Within G0W0@ωB97X-D3(BJ)//ωB97X-D3(BJ), gaseous SiHFClI (name: chlorofluoroiodosilane) (remark: not checked against measurements) is found to have a binding energy of occupied level 10 (counted from the highest, with levels of like energy grouped) of 22.0 eV, a binding energy of occupied level 11 (counted from the highest, with levels of like energy grouped) of 26.1 eV and a binding energy of occupied level 12 (counted from the highest, with levels of like energy grouped) of 37.8 eV.

Within G0W0@ωB97X-D3(BJ)//ωB97X-D3(BJ), gaseous BBr3(NCMe) (name: (acetonitrile)tribromoboron) (remark: not checked against measurements) is found to have a binding energy of occupied level 10 (counted from the highest, with levels of like energy grouped) of 20.6 eV, a binding energy of occupied level 11 (counted from the highest, with levels of like energy grouped) of 23.1 eV, a binding energy of occupied level 12 (counted from the highest, with levels of like energy grouped) of 24.5 eV, a binding energy of occupied level 13 (counted from the highest, with levels of like energy grouped) of 26.8 eV and a binding energy of occupied level 14 (counted from the highest, with levels of like energy grouped) of 31.7 eV.